rev-vdW-DF2 gives single-layer MoSe2 stacked on polar single-layer In2S3 with the α-In2Se3 structure (2×2 on √3×√3 cells, rotated by 30°, the polar layer strained to fit, as the polar layer's dipole switches from away from MoSe2 to toward it) (remark: not checked against measurements; rough, as the gap is nearly or fully closed) an energy difference per unit area (final minus initial) of 1.13 meV/Å², a ΔVBO (MoSe2 VBM − polar-layer VBM) of -1.244 eV and an average ESP shift at MoSe2 sites relative to polar-layer sites of 1.223 V.
optB86b-vdW predicts that a heterobilayer with WS2 on top of polar CuBiP2S6 (2×2 on 1×1 unit cells, polar layer strained to match, value with its dipole toward WS2 minus value with it pointing away) (remark: not checked against measurements) has an energy difference per unit area (final minus initial) of -1.13 meV/Å², a variation of the out-of-plane electrostatic potential step Δφ (upper vacuum minus lower vacuum) of 0.535 V, a change in conduction band offset (WS2 CBM minus polar-layer CBM) of -0.247 eV and an average ESP shift at WS2 sites relative to polar-layer sites of 0.272 V.
optB86b-vdW predicts that single-layer GaSe stacked on polar single-layer Ga2Se3 with the α-In2Se3 structure (1×1 on 1×1 unit cells, polar layer strained to match, value with its dipole toward GaSe minus value with it pointing away) (remark: not checked against measurements) has an energy difference per unit area (final minus initial) of 0.95 meV/Å², a variation of the out-of-plane electrostatic potential step Δφ (upper vacuum minus lower vacuum) of 2.144 V, a ΔVBO (GaSe VBM − polar-layer VBM) of -1.032 eV and an average ESP shift at GaSe sites relative to polar-layer sites of 1.024 V.